Simulation summary

compound  space group  case  functional  calculated min. direct gap [eV]
Mg2SnCdSe4  C2/m  (010) in-plane biaxial strain of +1.5%, no out-of-plane cell relaxation  GW (G₀W₀@PBEsol)  2.102
Al7Sb5As2  R3m  under biaxial strain of +1% in the (0001) plane  HSE  1.082